cubic Mo2Ni [Fm-3m]; DFT-PBE; formation energy from the elements: 0.7 eV per atom
Ge7Sn [P3m1]; GFN1-xTB (tight binding); volume per atom: 25 Å³/atom